Sb2Se2ICl [C2/m, #12] by LDA → formation energy per atom -0.60 eV atom⁻¹
In4GaAsSb4 [R3m] by LDA → formation energy per atom -0.12 eV atom⁻¹
NbCaO3 [I4/mcm, #140] by r²SCAN+rVV10 (remark: doubtful: it includes the strain energy of another functional's geometry) → formation energy per atom -3.01 eV atom⁻¹
Ti3MoCu2 [P-3m1] by PBEsol → formation energy per atom -0.10 eV atom⁻¹
TiSiC2 [R3m, #160] by PBEsol → formation energy per atom -0.09 eV atom⁻¹
HgPb4S5 [I4, #79] by r2SCAN → formation energy per atom -0.56 eV atom⁻¹
Sc2O [P-3m1] by MACE-MPA-0 (machine-learned potential) → formation energy per atom -2.07 eV atom⁻¹
YAcRb2Te4 [P2/m, #10] by r2SCAN → formation energy per atom -1.71 eV atom⁻¹
Y2Se3 [R-3m] by rev-vdW-DF2 → formation energy per atom -1.88 eV atom⁻¹
Al3In2P3Sb2 [R3m, #160] by r2SCAN → formation energy per atom -0.37 eV atom⁻¹
GaAgGeS4 [I-4, #82] by PET-OMAD-S (machine-learned potential) → formation energy per atom -0.45 eV atom⁻¹
ZnBaSi [P-6m2, #187] by r²SCAN+D3(BJ) → formation energy per atom -0.46 eV atom⁻¹